When Ir<sub>2</sub>Si [Pnma] is calculated with OFR2 (remark: doubtful: it includes the strain energy of another functional's geometry), the energy of formation is -0.45 eV per atom.
When GaAl4PSb4 [Imm2] is calculated with DFT (LDA) (remark: doubtful: it includes the strain energy of another functional's geometry), the energy of formation is -0.17 eV per atom.
We ran DFT-PBEsol on Ca<sub>4</sub>SeTe<sub>3</sub> [Cmmm] and found that its energy of formation is -1.74 eV per atom.
When Ga<sub>2</sub>In<sub>3</sub>Te<sub>5</sub> [C2/m] is calculated with DFT-PBEsol, the energy of formation is -0.25 eV per atom.
When CoZr<sub>3</sub> [Cmcm] is calculated with OFR2 (remark: doubtful: it includes the strain energy of another functional's geometry), the energy of formation is -0.21 eV per atom.
When PbSn<sub>3</sub>Ti<sub>12</sub> [Imm2] is calculated with DFT-HSE06 (remark: doubtful: it includes the strain energy of another functional's geometry), the energy of formation is -0.26 eV per atom.
When Ba2Sr2Bi2S [I4/mmm] is calculated with DFT (LDA), the energy of formation is -1.35 eV per atom.
When GaIrFeHf [F-43m] is calculated with MS0 (remark: doubtful: it includes the strain energy of another functional's geometry), the energy of formation is -0.71 eV per atom.